transition-state theory on optB88-vdW//r²SCAN+rVV10 (no better than guessing on published processes) predicts that the initial uptake of MoCl5 after the inhibitor (dimethylamino)trimethylsilane (100 Pa; a full layer wherever it stays) on bare Mo(110) versus amorphous SiO2 with 4.1 Si-CH3 per nm² (precursor at 10 Pa) (remark: r2SCAN+rVV10 missed its lab check on sticking probabilities; first steps on ideal surfaces, not a film's selectivity; one patch of a glass that a learned potential made; the limits are for a further step that takes 1 s or no time; the slab may have a lower form; this approach missed its lab check on selectivity; uptake on Mo(110) may be too high) has a lower limit of log10 of the uptake rate on Mo(110) over that on methylated SiO2 (250 °C) of 17.0, a lower limit of log10 of the uptake rate on Mo(110) over that on methylated SiO2 (400 °C) of 14.4, a lower limit of log10 of the uptake rate on Mo(110) over that on methylated SiO2 (550 °C) of 12.6, a upper limit of log10 of the uptake rate on Mo(110) over that on methylated SiO2 (250 °C) of 20.6, a upper limit of log10 of the uptake rate on Mo(110) over that on methylated SiO2 (400 °C) of 17.2 and a upper limit of log10 of the uptake rate on Mo(110) over that on methylated SiO2 (550 °C) of 15.0.